Computed values

Nb2W2SSe7 (Pm, monoclinic); GFN1-xTB (tight binding); density of states within about 0.4 eV of the Fermi level 0.532 states/eV per atom; shear modulus (Hill average) 20.87 GPa; Young's modulus (Hill average) 55.53 GPa; Poisson's ratio (Hill average) 0.330
Sr2Ni2SiGe (Pmm2, orthorhombic), As_{Ge}, substitution level 1/4; BLYP; density of states within about 0.4 eV of the Fermi level 0.777 states/eV per atom